Simulation summary

We ran transition-state theory on ωB97M-V//r2SCAN+rVV10 on the reaction O-H* + HfCl4 → O-HfCl3* + HCl at a full inhibitor layer of butyl(dimethylamino)dimethylsilane (bound by SiMe2(nBu)(NMe2) + H* → SiC6H15* + C2H7N; 2.5 per nm²), less one molecule per cell, on amorphous HfO₂ film surface with an areal OH density of 6.7/nm² (1.19 nm² surface unit cell, gas-phase pressure of 10 Pa) (remark: not checked against measurements; one patch of a glass that a learned potential made; with estimated vibrations) and found that its Arrhenius activation energy of the reaction from the adsorbed state (250 °C) is 1.18 eV, its log10 of the rate constant of the reaction from the adsorbed state in s⁻¹ (250 °C) is 1.8, its log10 of the reverse rate constant in s⁻¹ (250 °C) is 10.4 and its log10 of the reaction probability per collision (250 °C) is 0.0.

We ran transition-state theory on rev-vdW-DF2//r2SCAN+rVV10 on the reaction O-H* + MoO2Cl2 → O-MoO2Cl* + HCl at a full inhibitor layer of butylphosphonic acid (bound by BuPO3H2 → PC4H10O3* + H*; 2.8 per nm²) on wurtzite CoO(0001) with 5.7 bridging OH per nm² (a model of native cobalt oxide) (1.40 nm² surface unit cell, gas-phase pressure of 10 Pa) (remark: not checked against measurements; an unconfirmed saddle; its electronic state is in doubt; this method nearly closes the oxide's gap; with estimated vibrations) and found that its Arrhenius activation energy of the reaction from the adsorbed state (400 °C) is 0.78 eV, its log10 of the rate constant of the reaction from the adsorbed state in s⁻¹ (400 °C) is 7.4 and its log10 of the reaction probability per collision (400 °C) is -4.8.

We ran transition-state theory on optB88-vdW//r2SCAN+rVV10 on the reaction [C2H3O2]* + MoCp2H2 → H* + [C2H3O2]MoH(C5H5)2 (MoCp2H2 = bis(cyclopentadienyl)dihydridomolybdenum) at a full inhibitor layer of acetic acid (bound by AcOH + NH2* → C2H3O2* + NH3; 4.3 per nm²), less one molecule per cell, on amorphous Si3N4 with 4.3 NH2 and 4.3 NH per nm² (1.16 nm² cell, gas at 10 Pa) (remark: not checked against measurements; a higher saddle may lie on the way; an unconfirmed saddle; its edge-sharing tetrahedra may be unusually reactive; one patch of a glass that a learned potential made; the slab has a lower form; with estimated vibrations) and found that its Arrhenius activation energy of the reaction from the adsorbed state (250 °C) is 3.01 eV, its log10 of the rate constant of the reaction from the adsorbed state in s⁻¹ (250 °C) is -17.5, its log10 of the reverse rate constant in s⁻¹ (250 °C) is -5.3 and its log10 of the reaction probability per collision (250 °C) is -25.6.

When the reaction [C4H11O3Si]* + Mo(CO)6 → [C4H11O3Si]Mo(CO)5* + CO at a full inhibitor layer of butyltrihydroxysilane (bound by Si(nBu)(OH)3 → SiC4H11O3* + ½ H2; 5.6 per nm²), less one molecule per cell, on bare TiN(100) (1.78 nm² cell, gas at 10 Pa) is calculated with transition-state theory on optB88-vdW//r2SCAN+rVV10 (remark: not checked against measurements; a higher saddle may lie on the way; a structure isn't fully relaxed; from a constrained structure, not a true saddle; its electronic state is in doubt; the separated products may be too high; with estimated vibrations), the log10 of the net rate per site in s⁻¹, ignoring competing reactions (150 °C) is -28.6, the log10 of the net rate per site in s⁻¹, ignoring competing reactions (250 °C) is -23.5 and the log10 of the net rate per site in s⁻¹, ignoring competing reactions (350 °C) is -20.0.